tetragonal Ti₂CoAl₈ (space group P4/mmm, tetragonal) by r²SCAN => V/N 15.2 Å³ per atom
trigonal CaInSiH (space group P3m1, trigonal) by rSCAN => V/N 19.8 Å³ per atom